Simulation summary

An F atom (no bond to the surface; accepting an H bond from O) of reacted NF3 (split into FNO (with O from the slab, with no bond to the surface), F (on Ga and Zn) and F (on Ga)) on a-InGaZnO4 (6.9 OH/nm²) (coverage 0.86 per nm²) was studied in r2SCAN ΔSCF on r2SCAN+rVV10 geometries (remark: not checked against measurements; one small patch, and a learned potential made the glass; the surface is metastable, as it has a lower form; other products may be lower; less sure, as electrons probably drifted into a level that the hole pulls down), where its ΔBE(F 1s) vs. F bonded to N in NF3(g) equals -5.56 eV and its final-state term of ΔBE(F 1s) vs. gas-phase NF3 (reference F bonded to N) equals -2.42 eV.